First-principles data

α-cristobalite SiO2(101) with 4.9 single silanols per nm², reaction O-WCl4* + H2O + H2O → O-WCl3(OH)* + HCl + H2O (co-reactant's ligand exchange; following O-H* + WCl5 → O-WCl4* + HCl; the grafted W is bonded to one O and one OH of the surface), 1.63 nm² cell / r2SCAN+rVV10 / d_W-O (new bond, final state): 1.87 angstrom